Computed values

With OFR2, we obtain for a neutral Pd-on-Te antisite (next to 3 Pd) in ZrPdTe4 (space group P-3m1) (24-atom cell, from the pure elements) (remark: doubtful: it includes the strain energy of another functional's geometry) a formation energy E_f of 1.46 eV. Calculations on a neutral missing Ta atom (v_Ta) (next to 3 S and 3 Se) in Mo1 S1 Se3 Ta1 (space group P3m1) (48 atoms per supercell, pure elements as reference) with rVV10 yield a formation energy E_f of 3.64 eV. Calculations on a neutral Ni antisite on the Pt site (Ni_Pt) (next to 2 Fe, 6 Ni and 4 Pt) in Fe1 Ni2 Pt3 (space group Cmmm) (36 atoms per supercell, pure elements as reference) with HSE06 (remark: doubtful: it includes the strain energy of another functional's geometry) yield a formation energy E_f of -0.75 eV. Calculations on a neutral Sr vacancy in SrZn3Ga (space group I4mm) (25-atom cell, from the pure elements) with PET-OMat-S (machine-learned potential) yield a formation energy E_f of 2.58 eV. With N12, we obtain for a neutral missing Ag atom (v_Ag) (site 2 of 3) in Ag3 Cs1 F6 (space group P1) (30 atoms per supercell, pure elements as reference) (remark: doubtful: it includes the strain energy of another functional's geometry) a formation energy E_f of 0.65 eV. With vdW-DF2, we obtain for a neutral missing Hf atom (v_Hf) in Al2 Cu2 Hf1 Pd2 Zr1 (space group P-4m2) (32 atoms per supercell, pure elements as reference) (remark: doubtful: it includes the strain energy of another functional's geometry) a formation energy E_f of 0.56 eV. With PBEsol, we obtain for a neutral Dy vacancy in DyAg2In (space group Fm-3m) (32-atom cell, from the pure elements) (remark: doubtful: the cells may be in different spin or electronic states, so their differences needn't come from the stated change) a formation energy E_f of 1.51 eV. With r²SCAN, we obtain for a neutral Ta self-interstitial (Ta_i) in Pt1 Ta1 Te5 (space group P21/m) (28 atoms per supercell, pure elements as reference) (remark: doubtful: it includes the strain energy of another functional's geometry) a formation energy E_f of 2.28 eV.